| compound | system | method | remark | C_Q(¹⁷O) [MHz] | quadrupolar asymmetry parameter η_Q |
|---|---|---|---|---|---|
| low-density amorphous InGaZnO₄ (5.53 g/cm³) | O atom (bonded to 3 In at 2.08 to 2.13 Å), defect-free, quenched sample 8 | r²SCAN | such values missed their lab check; a learned potential made the glass | 3.87 | 0.66 |